DFT results

DFT (r2SCAN) gives Pu2C3N6 [C2/m] an energy above the convex hull of 0.0 meV/atom, an energy of cohesion of 6.03 eV per atom, a density of 6.59 g/cc and a formation energy with SOC of -0.740 eV per atom.
DFT (r2SCAN) predicts that bct Sn [I4/mmm] has a spectral width of the indefinite-permittivity range of 0.00 eV and an avg. Im ε_inter for λ from 800 to 2500 nm of 27.
DFT (r2SCAN) gives Zn2Rh4NiGe [P4/mmm] a volume-normalized absorption cross section of a small nanosphere in water (400–700 nm) of 14 μm²/μm³ and a volume-normalized absorption cross section of a small nanosphere in water (700–1350 nm) of 4.4 μm²/μm³.
r²SCAN+rVV10 gives Ge2TeSe [R3m] a Te-site Vzz of -4.16 ×10²¹ V/m², an asymmetry parameter η of the Te EFG tensor of 0.00, a Se-site Vzz of -10.1 ×10²¹ V/m² and an asymmetry parameter η of the Se EFG tensor of 0.00.
DFT (r2SCAN) predicts that La2Ni2Ag [P4/mbm] has a mean Bader basin volume V_Bader of La of 22.3 Å³, a mean Bader basin volume V_Bader of Ni of 19.0 Å³ and a mean Bader basin volume V_Bader of Ag of 25.9 Å³.
DFT (r2SCAN) predicts that AlInAu6Ba2 [C2/m] has a ρλ figure of merit along the worst transport axis of 31.3 ×10⁻¹⁶ Ω m².
DFT (r2SCAN) predicts that ZrScGe2 [Amm2] has a Sc-site Vzz of -0.28 ×10²¹ V/m², an asymmetry parameter η of the Sc EFG tensor of 0.63, a magnitude of CQ(Sc) of 1.50 MHz, a highest-frequency Sc NQR line of 0.309 MHz, a Zr-site Vzz of 0.74 ×10²¹ V/m² and an asymmetry parameter η of the Zr EFG tensor of 0.90.
r²SCAN+rVV10 predicts that AsS5F [P1] has a shear modulus G of 9.2 GPa, an E of 24.0 GPa, a Poisson's ratio (μ) of 0.30, a density of 2.65 g/cc, a bulk modulus under hydrostatic loading of 15.4 GPa and an elastic anisotropy index Aᵁ of 6.1.
DFT (r2SCAN) predicts that Ga2Cu4Sc3 [P-3m1] has a R(450 nm) of 46 %, a R(550 nm) of 50 %, a R(633 nm) of 54 % and a R(650 nm) of 56 %.
DFT (r2SCAN) gives Pd2GaBi [Pmmn] a Pd 4d partial density of states at the Fermi level per eV per Pd atom of 0.21, a Ga 4s partial density of states at the Fermi level per eV per Ga atom of 0.089, a Ga 4p partial density of states at the Fermi level per eV per Ga atom of 0.35, a Bi 6s partial density of states at the Fermi level per eV per Bi atom of 0.060 and a Bi 6p partial density of states at the Fermi level per eV per Bi atom of 0.48.
r²SCAN+U gives WMnCaSrO6 [F-43m] a maximum local spin magnetic moment μ_spin within a sphere of 4.13 Bohr magnetons.
DFT (r2SCAN) gives RuAgO3 [R-3c] an Ag-site Vzz of 0.70 ×10²¹ V/m², an asymmetry parameter η of the Ag EFG tensor of 0.00, a Ru-site Vzz of 5.79 ×10²¹ V/m², an asymmetry parameter η of the Ru EFG tensor of 0.00, a magnitude of CQ(Ru) of 64.4 MHz and a highest-frequency Ru NQR line of 19.3 MHz.